## silicon (Si), Mg_Si center, charge 0, spin 1, about C3v symmetry, nucleus: Si with 4 Si at 2.34 to 2.36 Å, 3.69 Å from the atom with the most spin, mean of 3 alike
r²SCAN on HSE06 geometries results
integrated spin magnetization in the atom's Voronoi volume: 0.026 electrons

## beta-silicon nitride, C_Si center, charge -1, spin 1/2, about C1 symmetry, nucleus: Si with 4 N at 1.73 to 1.75 Å, 2.71 Å from the atom with the most spin
PBEsol on HSE06 geometries results
remark: this charge is never the stable one
integrated spin magnetization in the atom's Voronoi volume: 0.019 electrons

## o-hafnium oxide (space group No. 29), Oᵢ center, charge -1, spin 1/2, about C1 symmetry, nucleus: Hf with 8 O at 2.05 to 2.32 Å, 4.31 Å from the atom with the most spin
HSE results
remark: this charge is never the stable one; the electron may be partly the host's own
integrated spin magnetization in the atom's Voronoi volume: 0.018 electrons
N_p↑ − N_p↓ in the atom's PAW sphere: 0.002 electrons
N_d↑ − N_d↓ in the atom's PAW sphere: 0.015 electrons

## 4H-silicon carbide (space group No. 186), Oᵢ-Cᵢ, 4H polytype, charge +1, spin 1/2, about Cs symmetry, nucleus: Si with 4 C at 1.86 to 1.88 Å, 2.76 Å from the atom with the most spin, mean of 2 alike
PBEsol on HSE06 geometries results
integrated spin magnetization in the atom's Voronoi volume: 0.038 electrons

## α-quartz silica, B_Si-Al_Si, charge -1, spin 1/2, about C1 symmetry, nucleus: Si with 4 O at 1.60 to 1.62 Å, 3.61 Å from the atom with the most spin
HSE results
remark: HSE06, which gave the structure, may spread the hole too far
integrated spin magnetization in the atom's Voronoi volume: 0.001 electrons
N_d↑ − N_d↓ in the atom's PAW sphere: 0.001 electrons